{"formula": "AgCuSc2Se4", "sg": "Cm, No. 8", "case": "pressurized to 1.5 GPa", "xc": "r2SCAN", "maximum first-shell Se–neighbour separation r_max [Å]": 2.799, "volumetric change [%]": -2.610}
{"formula": "Mg4ZnS2Se3", "sg": "Imm2", "xc": "r2SCAN", "maximum first-shell Se–neighbour separation r_max [Å]": 2.573}
{"formula": "InLiSSe", "sg": "I212121, No. 24", "case": "under uniaxial strain of -1.5% in the [100] direction", "xc": "r2SCAN", "maximum first-shell Se–neighbour separation r_max [Å]": 2.584, "average transverse strain [%]": 0.541}
{"formula": "SnPbSeTe", "sg": "Amm2, No. 38", "case": "under biaxial strain of -1% in the (010) plane", "xc": "r2SCAN+rVV10", "maximum first-shell Se–neighbour separation r_max [Å]": 2.666, "out-of-plane strain ε⊥ for the (010) orientation [%]": 0.678}
{"formula": "Zn5MgS2Se4", "sg": "Cm, No. 8", "case": "under uniaxial strain of -0.5% in the [001] direction", "xc": "r2SCAN", "maximum first-shell Se–neighbour separation r_max [Å]": 2.558, "average transverse strain [%]": 0.127}
{"formula": "orthorhombic Cu2GeSe3", "sg": "Imm2, No. 44", "case": "under biaxial strain of +1% in the (010) plane", "xc": "r2SCAN", "maximum first-shell Se–neighbour separation r_max [Å]": 2.519, "out-of-plane strain ε⊥ for the (010) orientation [%]": -0.712}
{"formula": "Sn2S3Se", "sg": "P-1", "case": "+0.8% biaxial strain in the (100) plane", "xc": "r2SCAN+D3(BJ)", "maximum first-shell Se–neighbour separation r_max [Å]": 2.694, "out-of-plane strain ε⊥ for the (100) orientation [%]": -0.612}
{"formula": "ordered CuIn0.5Ga0.5SeTe", "sg": "C2, No. 5", "case": "under biaxial strain of +1.5% in the (001) plane", "xc": "r2SCAN", "maximum first-shell Se–neighbour separation r_max [Å]": 2.653, "out-of-plane strain ε⊥ for the (001) orientation [%]": -1.046}
{"formula": "Cd6Te5Se", "sg": "Cm, No. 8", "case": "under biaxial strain of +0.75% in the (010) plane", "xc": "HSE06", "maximum first-shell Se–neighbour separation r_max [Å]": 2.731, "out-of-plane strain ε⊥ for the (010) orientation [%]": -0.696}
{"formula": "GeAsSe", "sg": "Pnna, No. 52", "case": "under biaxial strain of -1.5% in the (001) plane", "xc": "r2SCAN+D3(BJ)", "maximum first-shell Se–neighbour separation r_max [Å]": 2.370, "out-of-plane strain ε⊥ for the (001) orientation [%]": 1.336}
{"formula": "Ag3CuSi2Se6", "sg": "P1, No. 1", "case": "pressurized to 1.5 GPa", "xc": "HSE06", "maximum first-shell Se–neighbour separation r_max [Å]": 2.695, "volumetric change [%]": -2.739}
{"formula": "Ge2TeSe4S2", "sg": "C2, No. 5", "case": "under uniaxial strain of -2% in the [010] direction", "xc": "r2SCAN+rVV10", "maximum first-shell Se–neighbour separation r_max [Å]": 2.770, "average transverse strain [%]": 0.618}